[r²SCAN+rVV10] Hf(NMe2)4 adsorbed on θ-TaN(0001), with a full layer of NH in the places of the next N, undissociated, 1.12 molecules/nm² (remark: an idealized termination): closest nonbonded contact between adsorbate Hf and surface H = 3.40 Å, largest change in Hf–N bond distance upon adsorption = 0.011 Å
[r²SCAN+rVV10] HfCp(NMe2)3 adsorbed on Ge(100)-(2×1), with one H on each dimer atom, coverage 0.78 per nm², intact: closest nonbonded contact between adsorbate Hf and surface H = 3.43 Å, largest change in Hf–C bond distance upon adsorption = -0.010 Å
[r²SCAN+rVV10] HfCl4 on the Co(0001) surface covered by one monolayer of H occupying fcc threefold hollows, undissociated, 1.19 molecules/nm²: closest nonbonded contact between adsorbate Hf and surface H = 3.56 Å, largest change in Hf–Cl bond distance upon adsorption = 0.004 Å
[r²SCAN+rVV10] HfCp2Me2 adsorbed on amorphous SiO2 with 2.1 OSiMe3 and 2.1 OH per nm², undissociated, 0.69 molecules/nm² (remark: one small patch, and a learned potential made the glass; the surface is metastable, as it has a lower form): closest nonbonded contact between adsorbate Hf and surface H = 3.63 Å, largest change in Hf–C bond distance upon adsorption = -0.021 Å